When Sc3Pt4In (space group R-3m, rhombohedral) is calculated with r2SCAN, the Vzz at the In nucleus is 1.22 ×10²¹ V/m², the asymmetry parameter η of the In EFG tensor is 0.00, the modulus of the indium nuclear quadrupole coupling e²Qq/h is 22.7 MHz and the highest In NQR frequency is 3.78 MHz.